Calculated properties

ZrCuGa (P-6m2, hexagonal), hafnium substituting for zirconium (site 1 of 2), 1 out of 12 / GGA-PBEsol / density of electronic states g(E) within roughly 0.4 eV on either side of the Fermi level: 0.476 states/eV per atom